Calculated properties

Formula; Method; Remark; Log10 of the forward rate constant in s⁻¹ (200 °C, per site at unit coverages); Log10 of the forward rate constant in s⁻¹ (300 °C, per site at unit coverages); Log10 of the forward rate constant in s⁻¹ (400 °C, per site at unit coverages); Log10 of the backward rate constant in s⁻¹ (300 °C, per site at unit coverages)
step in which adsorbed CH3C(CH2)N and adsorbed O react to give adsorbed CH3C(CH)N and adsorbed OH on W(110); harmonic transition-state theory on rev-vdW-DF2; this method missed its lab check on barriers; 0.6; 2.8; 4.4; 9.1